Simulation summary

When a sheet of PbPS₃ is calculated with LDA, the E_vac − E_CBM is 4.19 eV.
We ran PBEsol on SbAuNAs (space group R3m) (at 3 GPa) and found that its unit-cell parameter a is 3.845 angstrom, its c lattice constant is 18.65 angstrom, its mass density is 8.504 g/cc, its mean nearest-neighbour (NN) spacing is 2.207 angstrom and its average first-shell bond length around the Sb site is 2.038 angstrom.
We ran PBE on brookite titanium dioxide and found that its computed minimum direct energy gap is 2.319 eV. In the lab, it shows a band gap of 3.0 eV (brookite).
We ran PBE on Zr2CoCu (space group Pm) (+1.5% uniaxial strain along [001]) and found that its electronic DOS in a window of about ±0.2 eV centered on the Fermi energy is 0.870 states/eV per atom and its average vF is 2.279 10⁵ m/s.
We ran PBE+D3(BJ) on PTaC₂ (space group P6₃mc) and found that its E_f is 0.33 eV/atom.
When SiGe (space group P3m1) (+1.5% biaxial strain in the (11-20) plane) is calculated with Tersoff (force field), the ΔE vs. the undeformed cell is 5.476 meV atom⁻¹ and the mean in-plane stress (negative in compression) is 2.686 GPa.
We ran rigid-ion Morse (force field) on Ba3Ti2SnO9 (space group Pmm2) (remark: doubtful) and found that its incompressibility is 159 GPa.
When Sc₂YN₃ (space group P3̄m1) is calculated with MACE-MPA-0+D3(BJ) (machine-learned potential), the elastic tensor component C44 is 156.2 GPa.
We ran PBE0@PBE on HfSi₂N₄ (space group Cc) (uniaxial strain ∥ [100]: -2.4%) and found that its computed minimum direct energy gap is 3.992 eV.
We ran revPBE on RuNiPtSi₆ (space group Imm2) (remark: doubtful: it includes the strain energy of another functional's geometry) and found that its E_f is -0.34 eV/atom.
When Bi₂IBr (space group Cm) (under +4.5% shear between [100] and [010]) is calculated with PBE+D3(BJ), the mean nearest-neighbour (NN) spacing is 3.002 angstrom, the shortest Bi–neighbor distance in the first coordination shell is 2.929 angstrom and the largest Bi–ligand distance in the first coordination shell is 3.128 angstrom.
When MoSnSe₄ (space group P6̄m2) is calculated with r2SCAN, the electronic DOS in a window of about ±0.2 eV centered on the Fermi energy is 0.265 states/eV per atom.
When Ga₃InSe₃S (space group P3m1) is calculated with PBE+D3(BJ), the volume is 24.8 Å³/atom.
When ZrHf₃O₈ (space group Amm2) (ε_biax = -1.5% in the (010) plane) is calculated with PBEsol, the unit-cell parameter a is 3.508 angstrom, the b-axis length is 7.207 angstrom, the c lattice constant is 10.13 angstrom, the mass density is 9.787 g/cc, the mean nearest-neighbour (NN) spacing is 2.061 angstrom and the shortest Hf–neighbor distance in the first coordination shell is 2.049 angstrom.
When GaB₂N₂Sb (space group Cm) is calculated with rVV10, the electronic DOS in a window of about ±0.2 eV centered on the Fermi energy is 0.288 states/eV per atom.
We ran PBEsol on SiSn (space group Cc) and found that its mass density is 4.613 g/cc, its mean nearest-neighbour (NN) spacing is 2.470 angstrom, its unit-cell parameter a is 12.63 angstrom, its b-axis length is 7.276 angstrom, its c lattice constant is 6.903 angstrom and its lattice angle β of the conventional cell is 90.21 degrees.